Simulation summary

| Compound | System | Theory | Remark | log10(ν / s⁻¹) of the reaction out of the adsorbed state at 400 °C | log10 of the rate constant from the adsorbed state in s⁻¹ at 400 °C |
|---|---|---|---|---|---|
| a-HfO2 with an OH site density of 6.7 sites/nm² | reaction O-H* + MoCl5 → O-MoCl4* + HCl at a full inhibitor layer of trimethoxy(propyl)silane (bound by Si(nPr)(OMe)3 + H* → SiC5H13O2* + CH4O; 2.5 per nm²), 10 Pa gas pressure, 1.19 nm² cell | transition-state theory on r2SCAN+rVV10 | not checked against measurements; from a constrained structure, not a true saddle; one patch of a glass that a learned potential made; the true top may be higher; with estimated vibrations | 10.7 | -0.3 |